{"formula": "Ba2Au2CoO2Se2", "sg": "I4/mmm", "xc": "DFT (PBEsol)", "electronic density of states near the Fermi level (within about 0.2 eV) [states/eV per atom]": 0.479, "spin polarization near E_F [%]": -75.37, "largest on-site spin moment [μB]": 1.996}